Simulation summary

alpha-cristobalite silica in P4₁2₁2 / PBE+D3(BJ) (remark: doubtful: it includes the strain energy of another functional's geometry) / energy difference ΔE with respect to the C2221 phase: -10.85 meV atom⁻¹